BeSe4TeZn4 (Cm, no. 8) | r²SCAN | conduction-band effective mass: 0.15 m0
ordered KIn0.5Ga0.5H2 (Amm2, no. 38) | r²SCAN | conduction-band effective mass: 0.14 m0
BaIO6Tl (P312, no. 149) | OFR2 | conduction-band effective mass: 0.46 m0
AgBiNa2 (Cmcm, no. 63) | HISS | conduction-band effective mass: 0.17 m0
ordered Mg0.75Hg0.25S0.75Te0.25 (Pmm2, no. 25) | PBEsol+D3(BJ) | conduction-band effective mass: 0.17 m0
Sn2HfSiO8 (Imm2) | r²SCAN | conduction-band effective mass: 0.31 m0
AlAs2Ga2P (P3m1, no. 156) | GGA-PBEsol | conduction-band effective mass: 0.07 m0
Ca3Ga2O6 (I4/mmm) | r²SCAN | conduction-band effective mass: 0.41 m0